Calculated properties

Y at the Al position paired with Zr at the Al position in 2H-aluminum nitride (charge -1, spin 1, about Cs symmetry, nucleus: Al with 4 N at 1.83 to 1.90 Å, 3.2 Å from the atom with the most spin, mean of 2 alike) was studied in PBEsol on HSE06 geometries (remark: sensitive to the k-mesh; the sign means little, as η is near 1), where its aluminum-27 nuclear quadrupole coupling eQV_zz/h equals -2.94 MHz. Within r2SCAN on HSE06 geometries, Al at the Sn position paired with Sb at the Sn position in rutile tin dioxide [P42/mnm] (charge +1, spin 1/2, about C1 symmetry, nucleus: Al with 6 O at 1.85 to 2.12 Å, part of the defect, 2.12 Å from the atom with the most spin) is found to have an aluminum-27 nuclear quadrupole coupling eQV_zz/h of -3.17 MHz and a N↑ − N↓ in the atom's Voronoi cell of -0.008 electrons. Nb at the Al position in α-alumina [R-3c] (charge +1, spin 1/2, about C1 symmetry, nucleus: Al with 6 O at 1.82 to 2.01 Å, 2.87 Å from the atom with the most spin) was studied in HSE06, where its aluminum-27 nuclear quadrupole coupling eQV_zz/h equals -2.61 MHz, its asymmetry parameter of the electric-field-gradient (EFG) tensor equals 0.44, its N↑ − N↓ in the atom's Voronoi cell equals 0.004 electrons, its PAW-sphere s spin population of the atom equals 0.001 electrons and its atomic d spin population ρd (PAW sphere) equals 0.001 electrons. Within PBEsol on HSE06 geometries, Al at the Hf position paired with Al at the Hf position in m-hafnium oxide (charge -1, spin 1/2, about C1 symmetry, nucleus: Al with 6 O at 1.87 to 2.03 Å, part of the defect, 1.92 Å from the atom with the most spin) (remark: this charge is never the stable one) is found to have an aluminum-27 nuclear quadrupole coupling eQV_zz/h of 3.49 MHz and a N↑ − N↓ in the atom's Voronoi cell of -0.006 electrons.